r2SCAN gives the (100) surface of Y2MgSi2 (P4/mbm) (ending in Si over Y) a work function φ of 3.83 eV.
r2SCAN gives the (100) surface of Ni3Ge2 (Pmma) (ending in 2 Ni over NiGe2) a work function φ of 4.48 eV.
r2SCAN predicts that the (101) facet of Sc3AgN (No. 140) (outermost layer N, subsurface Sc) has a work function φ of 4.15 eV.
r2SCAN gives the (10-11) facet of BaIr2Cu (No. 160) (outermost layer a half-occupied layer of Cu, subsurface Ir) a work function φ of 4.22 eV.
r2SCAN gives the (110) facet of cubic Ti2C (outermost layer Ti (out of Ti2C), subsurface Ti2C and Ti2C) a work function φ of 3.56 eV.
r2SCAN gives the (111) facet of MgSi23 (No. 223) (outermost layer Si, subsurface 3 Si) a work function φ of 5.01 eV.
r2SCAN gives the (100) facet of V3B2 (No. 127) (outermost layer a half-occupied layer of V, subsurface B) a work function φ of 3.96 eV.
r2SCAN gives the (11-20) surface of CrGa (R-3m) (ending in 2 Ga over 2 Cr) a work function φ of 4.60 eV.